DFT results

Compound, Symmetry, System, Functional, Remark, Result
LiCo6Ge6, P-31m, "Sb substituting for Ge (site 3 of 3), 1 in 18", r2SCAN, -, energy of substitution -0.1 eV
Mo4Rh5Zn, P4/mmm, "(110) surface, 7.7 Å film", HSE06, -, work function φ 4.5 eV
Y3Cu2Al, P4/mmm, "(110) surface, 4.9 Å film", HSE06, doubtful: it includes the strain energy of another functional's geometry, surface formation energy 1.1 J m⁻²
tetragonal IrRhCoAl3 (110), "P4mm, No. 99", 6.2 Å thick film, HSEsol, doubtful, work function φ 4.9 eV
monoclinic CoVO4, "C2/m, No. 12", -, HISS, -, calculated minimum vertical band gap 4.083 eV; hole conductivity effective mass (directional harmonic mean) 3.282 m0
orthorhombic Sn3Ge5, "Fmm2, No. 42", "point defect Sb_Ge (site 2 of 3), substituted fraction x = 1/20", r2SCAN, -, a-axis lattice constant 8.605 Å; cell length b 8.564 Å; c-axis length 12.10 Å; mean distance between the dopant and its 4 nearest neighbours 2.777 Å; ΔV_atom/V_atom 2.215 %
Cu2I3, Cc, "(010) surface, 6.1 Å film", HSE06, -, calculated bandgap 0.0 eV
tetragonal Ni2AuCu (100), "I-4m2, No. 119", 3.7 Å thick film, r2SCAN, doubtful, surface formation energy 1.7 J m⁻²